Computed values

Crystal & Space group & Method & K$_0$ [GPa] \\
\hline
cubic Ti$_4$C$_3$N & Pm$\bar{3}$m & LDA & 294 \\
InGaAlBSb4 & Pm & PBEsol & 55 \\
orthorhombic Au$_2$ZnMgK$_2$Se$_4$ & C222 & PET-OMat-S+D3(BJ) (machine-learned potential) & 25 \\
tetragonal SnY$_2$CaC & P4/mmm & PET-MAD-S 1.6 (machine-learned potential) & 75 \\